Computed values

Tl2BiAsCl8 (space group Immm, No. 71) by HSEsol (remark: doubtful: it includes the strain energy of another functional's geometry) → energy relative to the composition-weighted average of TlBiCl4 and TlAsCl4 in their Cmmm forms -0.493 meV/atom